compound  space group  case  theory  remark  result
fluorinated rutile SnO2(110), with 4.7 terminal F and 4.7 bridging F per nm²  -  etch step *SnF + *O + HF(g) + HF(g) → *SnF-F + *O-H + HF(g) (HF splitting its H-F bond over SnF and O, with a second HF as the proton's relay), 1.29 nm² cell  RPBE//r2SCAN+rVV10  not checked against measurements; a higher saddle may lie on the way; sensitive to the slab's thickness; the saddle covers only a later part of the step  activation barrier (from the adsorbed state) 1.69 eV; transition-state energy (relative to the separated reactants) 1.59 eV
Al1 Ir1  Pm-3m, #221  unsupported Ø 1.21 nm nanowire with [110] axial orientation, made, 36 atoms/cell, cell formula Al18Ir18, 300 K, I ∥ wire axis  DFT-r2SCAN  not checked against measurements; magnetic here, unlike the bulk, perhaps spuriously; functionals differ widely on its moments  ballistic conductance 8.19 G₀; ballistic conductance per cross-sectional area 0.556 ×10¹⁵ S/m²; ratio to the bulk's ballistic conductance per area 1.82; ratio to the bulk's conductivity (at the same constant relaxation time) 1.05; share of the ballistic conductance in the majority spin channel 43 %